DFT results

Sb2SeTe2 (R3m), sheet, 3 layers | PBE+D3(BJ) (remark: doubtful) | ionization energy: 5.1 eV
Al4As3Sb (Cm), (010) surface, 10.3 Å film | HSE06@PBE | ionization energy: 5.5 eV
ordered Sn0.5Ge0.5O2 (No. 14), (010) facet, film thickness 4.9 Å | PBE | ionization energy: 7.4 eV
cubic AlN (No. 216), (110) facet, film thickness 10.8 Å | PBE | ionization energy: 5.6 eV; vs experimental value: AlN (P63mc): ionisation energy 9.5 eV (air-exposed epitaxial film, unchanged after sputter and anneal, synchrotron ARUPS)
CdI2-type MgI2 (P-3m1), sheet, 2 layers | PBE+D3 | ionization energy: 6.4 eV
6H-CdI2 (No. 164), isolated sheet, layer number N = 1 | revPBE+D3(BJ) | ionization energy: 6.3 eV
CuInPI (R3m), (11-20) surface, 14.5 Å film | PBE | ionization energy: 4.9 eV
ZnCd2STe2 (No. 44), (010) facet, film thickness 4.3 Å | LDA | ionization energy: 5.1 eV